crystal & symmetry & functional & result \\
\hline
tetragonal CaCuNP & P4/nmm, tetragonal & HSE03 & lowest zone-center optical phonon frequency (negative if imaginary) 130.6 cm⁻¹ \\
ZrSnPtS6 & P3m1 & rev-vdW-DF2 & formation energy -0.90 eV per atom \\